trigonal Ga$_{6}$Pd$_{2}$Pt (space group #164) by r²SCAN -> net spin moment 0.00 Bohr magnetons per atom
tetragonal AsCsSr (space group #129) by r2SCAN+rVV10 -> net spin moment 0.00 Bohr magnetons per atom
monoclinic Ag$_{2}$Ga$_{2}$SSe$_{3}$ (space group #5) by HSE06 -> net spin moment 0.00 Bohr magnetons per atom
GeAs2 (space group Pnma) by r²SCAN -> net spin moment 0.00 Bohr magnetons per atom
hexagonal B$_{2}$LuOs$_{3}$ (space group #191) by PBE -> net spin moment 0.00 Bohr magnetons per atom
monoclinic P$_{3}$Sr (space group #12) by r²SCAN -> net spin moment 0.00 Bohr magnetons per atom
cubic FePaSb (space group #216) by r²SCAN -> net spin moment 0.00 Bohr magnetons per atom
hexagonal Be$_{2}$LaPd$_{3}$ (space group #191) by PBEsol -> net spin moment 0.00 Bohr magnetons per atom